Simulation summary

Within ωB97M-V//ωB97X-D3(BJ), the gas-phase dissociative electron attachment e⁻ + CuCl(NMe3) → Cu(NMe3)⁻ (as loosely held pieces) + Cl (remark: not checked against measurements) is found to have a 0 K thermochemical limit for the reaction of 4.37 eV.
gaseous GeHBr (name: bromogermylene) was studied in ωB97X-D3(BJ), where its zero-point vibrational energy equals 0.186 eV.
Cu2Mo3Se4 in P-1, no. 2 (r2SCAN-optimized geometry with lattice parameters a < b < c) was studied in HSE06 + Boltzmann transport with a constant relaxation time (remark: the same calculation in r2SCAN missed its lab check on Hall coefficients for a constant mean free path; the mean Hall coefficient's sign depends on the scattering that is assumed; so anisotropic that a polycrystal's value can lie far from the mean), where its directional mean of the ordinary Hall coefficient for ω_cτ ≪ 1 at 295 K (R_H < 0 for electrons) equals -16.5 ×10⁻¹⁰ m³/C.
A Zn atom (bonded to 4 O; 3.45 Å from the defect) at interstitial H (charge +1; as a hydroxyl; nearest metals Zn at 2.5 Å, Zn at 2.5 Å, Zn at 2.6 Å, Zn at 2.7 Å and Zn at 2.8 Å) in amorphous indium zinc oxide with an atomic In:Zn ratio of 1:5 was studied in LAK on r²SCAN geometries (remark: such values missed their lab check; a learned potential made the glass; includes a lasting rearrangement of the glass), where its zinc-67 quadrupolar coupling C_Q equals -13.6 MHz.
Within rev-vdW-DF2//r²SCAN+rVV10, the reaction H* + H* → H2(g) (recombinative desorption) at the two atoms of one dimer (Ge-H and Sn-H) on Ge(001) 2×1 surface without co-adsorbates (lateral cell area of 2.56 nm²) (remark: not checked against measurements; the surface rearranged as it relaxed) is found to have a ΔE_rxn (separated products) of 0.46 eV, a surface reaction energy excluding product desorption of 0.39 eV and a desorption energy E_des (gaseous product) of 0.07 eV.
CH3I adsorbed on Rh(111) was studied in RPBE//rev-vdW-DF2 (remark: the same calculation in rev-vdW-DF2 missed its lab check), where its surface binding energy of the adsorbate, E_b (negative if bound) equals -0.33 eV and its formation energy relative to CH4(g), HI(g) and H2(g) equals 0.41 eV.
Within r2SCAN, amorphous indium zinc oxide (1:3 In:Zn) with one O replaced by N (charge 0, with N bonded to Zn at 1.95 Å, Zn at 1.97 Å, Zn at 2.01 Å, In at 2.07 Å) (remark: a learned potential made the glass) is found to have a Bader charge of that N of -1.26 e.
Within r²SCAN ΔSCF on r²SCAN+rVV10 geometries, an O atom (in C3H9HfO3; bonded to C and Hf, and to Si of the surface) of reacted Hf(OMe)4 (split into C3H9HfO3 (on O and Si) and CH3O (on Si)) on dehydrated amorphous SiO2 with strained, exposed Si sites and 1.4 free OH/nm² (surface concentration Γ = 0.69 nm⁻²) (remark: its lab check passed, but had no case like this; one small patch, and a learned potential made the glass; the surface is metastable, as it has a lower form; other products may be lower) is found to have a BE(O 1s) relative to E_vac of the surface prior to adsorption (single-line experimental calibration) of 539.08 eV, a XPS chemical shift of O 1s from the substrate component of 0.91 eV, an initial-state O 1s chemical shift referenced to the substrate signal of 1.05 eV and an O 1s final-state shift vs. the substrate line of -0.14 eV.
A Ga atom (neighbours O at 1.79, 1.86, 1.86 and 1.89 Å; nearest metal Zn at 3.11 Å) in amorphous phase of InGaZnO4 (270 K/ps quench) (quenched sample no. 2, free of defects) was studied in r2SCAN (remark: not checked against measurements; a learned potential made the glass), where its initial-state gallium 1s core-electron binding energy minus its mean value in the film without defects equals 0.22 eV.
Within r²SCAN+rVV10//rev-vdW-DF2, HCl* + O* → OH* + Cl* on the silicon-terminated (110) surface of Mo3Si (remark: the same calculation in rev-vdW-DF2 missed its lab check; no saddle was found on the path; the top lies below the separated reactants or products) is found to have a top of the proposed energy profile, referenced to the individually adsorbed reactants of -0.13 eV.
Within r²SCAN-D4//PBE0-D3(BJ), the gas-phase reaction BH3(thf) → BH3 + THF (thf: tetrahydrofuran) (remark: this method missed its lab check) is found to have a bond dissociation enthalpy (BDE) at 298 K of 92.5 kJ/mol.
The reaction Mo(CO)6 → Mo(CO)5* + CO at a full inhibitor layer of methanesulfonic acid (bound by MeSO3H + OH* → CH3SO3* + H2O; 3.6 per nm²), less one molecule per cell, on OH-terminated amorphous Al2O3 (7.2 OH nm⁻²) (slab cell with a surface area of 1.11 nm²) was studied in HSE06-D3(BJ)//r²SCAN+rVV10 (remark: not checked against measurements; one patch of a glass that a learned potential made; the slab has a lower form), where its ΔE, separated reactants → adsorbed products equals 1.06 eV and its reaction energy from the separated reactants to the separated products equals 1.12 eV.
Within ωB97X-D3(BJ), the gas-phase reaction Mo(cyclo[CH2CHCHCHCHCHCH])(CO)2 + Si(OH)2(OSiH3)2 → MoH(cyclo[CH2CHCHCHCHCHCH])(OSi(OH)(OSiH3)2)(CO)2 (second reactant: a molecular model of a geminal silanol; surface modeled: silica) is found to have a Mo Hirshfeld charge (first reactant) of 0.37 e, a reacting H-O bond distance in reactant 2 of 0.96 Å and a MBO(H–O) for the reacting bond in the second reactant of 0.93.
wurtzite Al0.67Sc0.33N with B on 16.7% of the cation sites (stress-free, one quasi-random Al24Sc16B8N48 cell, uniform polarization reversal through the layered hexagonal structure) was studied in r2SCAN, where its spontaneous polarization P_s (half the switched charge along c) equals 103.5 μC/cm².
Within rev-vdW-DF2, CH3CN on the (110) surface of molybdenum is found to have a minimum adsorbate–surface C–Mo distance of 2.21 Å, a minimum adsorbate–surface N–Mo distance of 2.03 Å, an intra-adsorbate C–H bond length of 1.10 Å, a r(C–C) within the adsorbate of 1.51 Å and an intra-adsorbate C–N bond length of 1.37 Å.
Within r²SCAN+rVV10, a full inhibitor layer of methanesulfonic acid (bound by MeSO3H → CH3SO3* + ½ H2) on Ru (0001), bare (1.57 nm² surface unit cell, packing density 5.7 molecules/nm²) is found to have a mean O–Ru bond distance between adsorbate and surface of 2.18 Å, a mean net Bader charge of the largest adsorbed fragment per molecule of -0.63 e and a change in surface dipole moment per simulation cell from the uninhibited surface (positive when its positive end faces outward) of 2.06 e Å.
Within r²SCAN+rVV10//rev-vdW-DF2, CH3CH2CH2CH3(ads) on the mixed Ni–Si termination of NiSi(010) (unit cell edges b < a < c) (remark: the same calculation in rev-vdW-DF2 missed its lab check) is found to have a surface binding energy of the adsorbate, E_b (negative if bound) of -0.44 eV and a formation energy referenced to gas-phase CH4 and H2 of 1.77 eV.
Within ωB97M-V//ωB97X-D3(BJ), the gas-phase reaction Al(CH3)3 + B(OH)(OSiH3)2 → Al(OB(OSiH3)2)(CH3)2 + CH4 (second reactant: a molecular model of boron's hydroxyl; surface modeled: silica) (remark: not checked against measurements) is found to have an enthalpy barrier at 298 K with respect to the free reactants on the singlet potential energy surface of -13.1 kJ/mol.
Within r²SCAN+rVV10//rev-vdW-DF2, Ni(tmeda)(CH3)Cl adsorbed on Ni(111) (tmeda: tetramethylethylenediamine) (remark: the same calculation in rev-vdW-DF2 missed its lab check) is found to have a formation energy E_f with respect to solid nickel and gaseous CH4, NH3, HCl and H2 of 4.46 eV.
Within rev-vdW-DF2, the acetylacetonate detachment step on Al–Rh-terminated RhAl(110) (Al(CH3CH(CH2)CH3)2(acac)* → Al(CH3CH(CH2)CH3)2* + acac*) (acac: acetylacetonate) (remark: the barrier may be too low, as DFT didn't follow the whole path; DFT didn't follow the whole path) is found to have a breaking Al-O bond distance at the TS of 3.75 Å, a ν_imag of the transition state (magnitude, slab frozen) of 17 cm⁻¹, a net adsorbate charge at the transition state from Bader analysis of -0.42 e and a ZPVE correction to the forward barrier height of -0.02 eV.
Within r²SCAN+rVV10, an orthorhombic (Pca2_1) HfO2(111) ferroelectric capacitor with Ru(0001) electrodes at zero bias (4 cation planes thick, hcp Ru strained to fit the film, abrupt single-domain model, polarization counted from cubic fluorite, at the interface that the polarization points away from) (remark: not checked against measurements) is found to have a N_contacts/A for O(film)–Ru(electrode) of 11.1 per nm², a minimum d(O–Ru) across the interface (film O, electrode Ru) of 1.98 Å, an average O–Ru contact length (O in the film, Ru in the electrode) of 2.20 Å, a N_contacts/A for Hf(film)–Ru(electrode) of 33.4 per nm², a minimum d(Hf–Ru) across the interface (film Hf, electrode Ru) of 2.98 Å and an average Hf–Ru contact length (Hf in the film, Ru in the electrode) of 3.44 Å.
Within PBEsol, Sc-doped wurtzite AlN with Sc on 41.7% of cation sites (zero external stress, random alloy modelled by one Al28Sc20N48 SQS, no domain walls) (remark: functionals disagree widely) is found to have an e33 of 3.17 C/m2.
a single N-for-O substitution in an amorphous oxide with cation composition In:Ga:Zn = 1:4:1 (on a threefold-coordinated O site with Ga neighbors at 1.83, 1.92 and 2.15 Å in the pristine host) was studied in r2SCAN (remark: a learned potential made the glass; not checked against measurements, and a related check on crystals missed; a single hole may be bound too weakly; one site in one model), where its transition level ε(0/−) measured down from the CBM equals 1.01 eV and its transition level ε(0/−) measured from the VBM equals 0.82 eV.
the Mo + Bi system (two neutral atoms in free space) (lowest electronic state found, relative to the separated-atom limit) was studied in scalar-relativistic CCSD(T) (remark: not checked against measurements; lacks spin-orbit coupling, which matters here), where its interaction potential at an internuclear distance of 2 Å equals 3.181 eV, its interaction potential at an internuclear distance of 2.2 Å equals -0.149 eV and its interaction potential at an internuclear distance of 2.4 Å equals -1.338 eV.
A surface Hf atom (bonded to 3 O and 4 F, and to O of the adsorbate; 2.1 Å below the adsorbate-free surface's top heavy atom) beside intact adsorbed hexafluoroacetylacetone (enol) on fluorinated monoclinic HfO2(-111), with 18.3 F per nm² (coverage 0.76 per nm²) was studied in PBEsol ΔSCF on r²SCAN+rVV10 geometries (remark: its lab check passed, but had no case like this; the surface is metastable, as it has a lower form; its calibration, in a metal, may not carry over; a bond of the surface opens; less sure for a transition metal in a compound), where its BE(Hf 4f7/2) relative to E_vac of the surface prior to adsorption (single-line experimental calibration) equals 24.33 eV.
Within PBE0-D3(BJ), the gas-phase reaction TeMe(SiMe3) → TeMe + SiMe3 (remark: spin-orbit coupling is treated only roughly) is found to have a bond dissociation enthalpy (BDE) at 298 K of 271.1 kJ/mol and an entropy change of the reaction at 298 K and 1 bar of 158 J/(mol K).
Hf0.5Zr0.5O2 (polar orthorhombic Pca2₁) doped with Sc on 12.5% of the cation sublattice and charge-balanced by vacancies on 3.12% of O sites ((001) film, -2% biaxial strain, Hf14Zr14Sc4O62 SQS cell, single domain, axis 1 = long axis, axis 3 ∥ P (fluorite reference)) was studied in r2SCAN (remark: not checked against measurements; the polar phase is strongly distorted), where its elastic stiffness coefficient c44 (Voigt notation) equals 69 GPa, its elastic stiffness coefficient c55 (Voigt notation) equals 60 GPa and its elastic stiffness coefficient c66 (Voigt notation) equals 104 GPa.
Within ωB97M-V//ωB97X-D3(BJ), the gas-phase dissociation Si(NMe2)3(NEtMe)⁺ → Si(NMe2)2(NEtMe) + NMe2⁺ (remark: not checked against measurements; a ground state's spin is unsure; the ion is taken intact, though it has a lower isomer) is found to have a ΔE_diss(0 K) of 5.90 eV.
Within r2SCAN, an In atom (bonded to 5 O; 3.58 Å from the defect) at an O vacancy holding two H (charge 0; as two H on metals; the missing O was bonded to 1 Ga and 2 Zn; nearest metals Zn at 1.8 Å, Zn at 1.9 Å, Ga at 2.4 Å, Zn at 3.3 Å and Ga at 3.3 Å) in a-In–Ga–Zn–O with cation ratio In:Ga:Zn = 1:1:4 (remark: such values missed their lab check, which had only other elements; a learned potential made the glass) is found to have a ¹¹⁵In NMR quadrupolar coupling parameter C_Q of -233 MHz and an electric-field-gradient (EFG) asymmetry η of 0.42.
the TiCl3(CO)⁻ + Cl dissociation channel of isolated TiCl4(CO)⁻ was studied in ωB97M-V//ωB97X-D3(BJ) (remark: not checked against measurements), where its ΔE_diss(0 K) equals 3.62 eV.
Within transition-state theory on rev-vdW-DF2//r²SCAN+rVV10 (no better than guessing on published processes), the initial uptake of bis(cyclopentadienyl)ruthenium after the inhibitor bis(dimethylamino)dimethylsilane (100 Pa; a full layer wherever it stays) on uncovered Ru(0001) compared with a SiOCH surrogate, methylated amorphous SiO2 carrying 2.8 Si-bound CH3 and 1.4 OH per nm² (precursor pressure of 10 Pa) (remark: this method missed its lab check on sticking probabilities; first steps on ideal surfaces, not a film's selectivity; one patch of a glass that a learned potential made; the slab may have a lower form; this approach missed its lab check on selectivity; uptake on Ru(0001) may be too high) is found to have an orders of magnitude by which uptake on Ru(0001) is faster than on SiOCH at 150 °C of 17.5, an orders of magnitude by which uptake on Ru(0001) is faster than on SiOCH at 250 °C of 13.2 and an orders of magnitude by which uptake on Ru(0001) is faster than on SiOCH at 350 °C of 10.3.
Within PBEsol, ZrB2 in P6/mmm, no. 191 (structure type AlB2, shear plane (10-11), shear direction [-12-10], other σ_ij = 0) is found to have a shear stress based on instantaneous area at a shear strain γ of 31.5% of 7.68 GPa.